Within HSE, trigonal KGaSiO4 [P31c, no. 159] is found to have a calculated smallest valence-to-conduction band separation at the same k-point of 5.85 eV and a calculated electronic band gap E_g with SOC included of 5.84 eV.
YScTi2Ge2 [P4mm] was studied in r²SCAN, where its atomic volume equals 20 A^3/atom.
Within HSE, triclinic V3S5 [P-1, no. 2] is found to have a calculated E_g (one spin channel) of 1.36 eV.
Within r²SCAN, Ta2Ni2Au [P4/mbm] is found to have an atomic volume of 15 A^3/atom.
monoclinic C12H16Fe2N4O2S2 [Cc, no. 9] was studied in r2SCAN+rVV10, where its average Bader volume of N equals 18.1 Å3, its average Bader volume of H equals 6.5 Å3, its average Bader volume of Fe equals 9.6 Å3, its average Bader volume of C equals 10.1 Å3, its average Bader volume of O equals 19.8 Å3 and its average Bader volume of S equals 23.3 Å3.
Within r²SCAN, GaO [P41212] is found to have a calculated E_gap of 4.1 eV.
orthorhombic SrAu2Ga5 [Immm, no. 71] was studied in r²SCAN, where its hyperbolic bandwidth equals 0.00 eV and its avg. Im ε_inter for λ from 800 to 2500 nm equals 50.
trigonal SrScPt2Zn2 [P-3m1, no. 164] was studied in r²SCAN, where its reflectance at 450 nm equals 44 %, its reflectance at 550 nm equals 60 %, its reflectance at 633 nm equals 63 % and its reflectance at 650 nm equals 60 %.